Computed values

BaSi₇N₁₀ (#7) by r2SCAN (remark: signs depend on the cell's orientation) => Pockels coefficient (r53) 0.19 pm/V